Computed values

Calculations on N on O's site in Zr(PO4)F [C2/c] (site 8f at 0.16 0.01 0.41) with r2SCAN with HSE06 band edges yield a (+1/0) charge transition level above the VBM of 1.85 eV, a donor ionization energy (+1/0) of 4.28 eV, an acceptor ionization energy (0/−1) of 2.79 eV and a (0/−1) charge transition level below the CBM of 3.34 eV.

Calculations on an O atom occupying a F lattice site (O_{F}) in Sr₂TeF₂ [I4/mmm] with r2SCAN with HSE06 band edges yield an acceptor ionization energy (0/−1) of 0.07 eV and a (0/−1) charge transition level below the CBM of 3.05 eV.

Calculations on a F atom occupying a Se lattice site (F_{Se}) in Rb₃GePSe₇ [P-1] (on the 2i (0.46, 0.08, 0.28) site) with r2SCAN+rVV10 with HSE06 band edges yield a (+1/0) charge transition level above the VBM of 1.21 eV and a donor ionization energy (+1/0) of 1.29 eV.

With DD-RSH-CAM, we obtain for a F atom occupying an O lattice site (F_{O}) in KZn₂(BO₃)Cl₂ [R32] a (+1/−1) charge transition level above the VBM of 6.49 eV and a (+1/−1) charge transition level below the CBM of 2.18 eV.

With r2SCAN+rVV10 with HSE06 band edges, we obtain for a K atom occupying a Ba lattice site (K_{Ba}) in BaBi₂O₄ [C2/m] (remark: further charges may be stable) an acceptor ionization energy (0/−1) of 0.74 eV and a (0/−1) charge transition level below the CBM of 2.98 eV.

Calculations on Zn vacancy in defect chalcopyrite ZnGa2Se4 [I-4] with r2SCAN with HSE06 band edges yield a (−1/−2) charge transition level above the VBM of 1.10 eV and a (−1/−2) charge transition level below the CBM of 1.41 eV.

Calculations on As on Si's site next to Hf on Si's site in α-quartz SiO2 [P3221] with DFT (r2SCAN) (remark: As_Si–Hf_Si(-1) has rearranged away from the named sites; the host may rearrange around As_Si–Hf_Si(-1)) yield a (+1/−1) charge transition level above the VBM of 3.00 eV.

With hybrid DFT (HSE06), we obtain for a N-on-Zn antisite (N_{Zn}) in Zn₄P₆ON₁₂ [I-43m] a (+2/+1) charge transition level above the VBM of 0.59 eV, a (+2/+1) charge transition level below the CBM of 4.04 eV, a (+1/0) charge transition level above the VBM of 1.28 eV, a donor ionization energy (+1/0) of 3.35 eV, an acceptor ionization energy (0/−1) of 2.04 eV and a (0/−1) charge transition level below the CBM of 2.60 eV.